am-InGaZnO4, Ga atom (with a share of the trapped electrons; neighbours O at 1.86, 1.95 and 1.96 Å; nearest metal Zn at 2.80 Å; 3.11 Å from the defect) at an O vacancy holding one H (charge -1; as H on metal; the missing O was bonded to 2 Ga and 1 Zn; nearest metals Ga at 1.9 Å, Zn at 2.5 Å, Ga at 2.9 Å, Ga at 3.1 Å and In at 3.6 Å) / r2SCAN meta-GGA (remark: a learned potential made the glass; metals trap two of the electrons, and in HSE06 such forms are almost never as stable as charge +1; includes a lasting rearrangement of the glass) / change in atomic-sphere s occupancy Δn_s (same atom, with the defect minus without) 0.10